First-principles data

Q: What does PBEsol+DMFT give for CoSb₂ in I4/mcm?
A: The largest local d moment surviving at long times in the paramagnet is 0.264 μB, the largest instantaneous d-shell magnetic moment is 1.412 μB and the effective mass enhancement is 1.385.

Task: estimate the PBEsol+DMFT result for TiFeB2 in Amm2.
Answer: largest local d moment surviving at long times in the paramagnet 1.089 μB, largest instantaneous d-shell magnetic moment 1.969 μB and effective mass enhancement 2.804

Task: estimate the PBEsol+DMFT result for Ti₄SiC₂Sb in P6̄m2.
Answer: largest local d moment surviving at long times in the paramagnet 0.085 μB, largest instantaneous d-shell magnetic moment 1.583 μB and effective mass enhancement 1.110

Q: What does PBEsol+DMFT give for BaPdZnAs2 in I-4m2?
A: The largest local d moment surviving at long times in the paramagnet is 0.033 μB, the largest instantaneous d-shell magnetic moment is 0.730 μB and the effective mass enhancement is 1.018.